MnO$_3$Se (Pnma)
functional: r2SCAN+U
magnetization M: 0.00 μB per atom

CFMgSc (0001) (P6$_3$mc)
functional: r2SCAN
remark: may be polar
γ$_{surf}$: 0.95 J/m^2

LiAlO2 (I-42d), (110) surface
functional: r2SCAN+rVV10
γ$_{surf}$: 1.97 J/m^2

Hf$_3$N$_5$Sc (P$\bar{1}$)
functional: r2SCAN+rVV10
density ρ: 9.46 g/cc
decomposition energy (negative if stable): 12 meV atom⁻¹
crystal binding energy relative to isolated atoms: 7.37 eV atom⁻¹

NV$_2$ (P$\bar{3}$m1)
functional: r2SCAN
volume: 10.4 Å³ per atom

Co$_4$PtRh$_5$ (Amm2)
functional: r2SCAN
calculated energy band gap: 0.00 eV

CGaN$_3$Zn (Cc)
functional: r2SCAN+rVV10
density ρ: 5.05 g/cc
decomposition energy (negative if stable): 58 meV atom⁻¹
crystal binding energy relative to isolated atoms: 4.76 eV atom⁻¹

AgZn2InSe4 (I-42m)
functional: AMSET (on r2SCAN's bands)
μ$_e$ in the photovoltaic cell: 680.6 cm²/(V s)
hole mobility (μ$_h$) of the cell's absorber: 40.7 cm²/(V s)

CoCrO$_5$Zr (Cc)
functional: r2SCAN+U
largest atomic magnetic moment: 2.87 μ_B
saturation magnetization: 0.13 T
energy gain of the FM state over the most stable alternative spin configuration: -99 meV per magnetic atom

PRhS (Pca2$_1$), light: 405, lifetime: 1, gap: G0W0, bands: semilocal
functional: AMSET (on r2SCAN's bands)
μ$_e$ in the photovoltaic cell: 351.5 cm²/(V s)
hole mobility (μ$_h$) of the cell's absorber: 315.3 cm²/(V s)

AlC2N (R-3m)
functional: r2SCAN
magnetization M: 0.00 μB per atom

CCr$_2$N (C2/m)
functional: r2SCAN
calculated energy band gap: 0.00 eV

LaLuCu2O6 (Pmn21)
functional: r2SCAN+U
magnetization M: 0.00 μB per atom

ordered CuGe$_{0.5}$Si$_{0.5}$O$_3$ (Pmmn)
functional: r2SCAN+U
bulk modulus K: 50 GPa

BrC$_2$ClSY$_4$ (P6$_3$mc)
functional: r2SCAN
volume: 22.4 Å³ per atom

La4Mn3CuSi4B12 (C222)
functional: r2SCAN
heat of formation: -0.60 eV atom⁻¹

AlCo$_4$La (Cmmm)
functional: r2SCAN
volume: 15.5 Å³ per atom

N$_5$ScTi$_3$ (Cmcm)
functional: r2SCAN+rVV10
volume: 10.1 Å³ per atom

RhV$_4$ (1 1 $\bar{1}$) (C2/m)
functional: r2SCAN
γ$_{surf}$: 3.04 J/m^2

Ba$_2$Ni$_2$O$_5$ (R32), transition: Néel
functional: HSE06 fit to orders, Monte Carlo
Néel temperature T$_N$ from a fit to HSE06 energies of magnetic orderings: 137 K

FeO$_2$Zn (Fdd2)
functional: r2SCAN+U
bulk modulus K: 133 GPa

BiCu$_3$O$_6$ (Cmmm)
functional: r2SCAN
density ρ: 7.36 g/cc
decomposition energy (negative if stable): 95 meV atom⁻¹
crystal binding energy relative to isolated atoms: 3.82 eV atom⁻¹
N(E$_F$): 0.24 per eV per atom

MnNiSi$_2$Y$_2$ (P2$_1$/m)
functional: r2SCAN
heat of formation: -0.74 eV atom⁻¹

Fe$_2$O$_9$Tc$_2$Zn$_2$ (P$\bar{3}$c1)
functional: r2SCAN
density ρ: 6.15 g/cc
crystal binding energy relative to isolated atoms: 4.98 eV atom⁻¹

O$_5$Sc$_6$ (C2/m)
functional: r2SCAN
heat of formation: -2.85 eV atom⁻¹

O$_5$ScSr$_4$ (I4/m)
functional: r2SCAN
remark: the magnetic order is undecided
magnitude of the spin polarization at the Fermi level: 4 %

Ag2InGe (P21/m)
functional: r2SCAN
heat of formation: -0.01 eV atom⁻¹

BaW2O7 (P21/c)
functional: r2SCAN
calculated lowest direct bandgap: 3.59 eV

AuBi$_4$NiSn$_2$ (P3)
functional: r2SCAN+rVV10
heat of formation: -0.04 eV atom⁻¹

AlInO$_4$Sr (R$\bar{3}$)
functional: r2SCAN
magnetization M: 0.00 μB per atom

AgCu$_2$In$_3$ (R$\bar{3}$m)
functional: r2SCAN
calculated energy band gap: 0.00 eV

TlAcS2 (P4/mmm)
functional: r2SCAN+rVV10
volume: 26.3 Å³ per atom